Calculations on a 6-layer stack of InSe in AbbA BccB CaaC AbbA BccB CaaC stacking (site order: bottom to top, uppercase = anion) with HSE06 on r2SCAN+rVV10 geometries (remark: not checked against measurements) yield a share of the conduction band minimum on layer 5 from the bottom of 19 % and a share of the conduction band minimum on layer 6 from the bottom of 11 %.
With rev-vdW-DF2 with spin-orbit coupling, we obtain for 6-layer WS2 with AbA BcB AbA BcB AbA BcB stacking (site order: bottom to top, uppercase = anion) (remark: not checked against measurements) a share of the conduction band minimum on layer 5 from the bottom of 21 % and a share of the conduction band minimum on layer 6 from the bottom of 6 %.
Calculations on a 6-layer stack of BN in Ab Bc Ab Bc Ab Bc stacking (site order: bottom to top, uppercase = anion) with HSE06 on r2SCAN+rVV10 geometries (remark: not checked against measurements) yield a share of the conduction band minimum on layer 5 from the bottom of 13 % and a share of the conduction band minimum on layer 6 from the bottom of 4 %.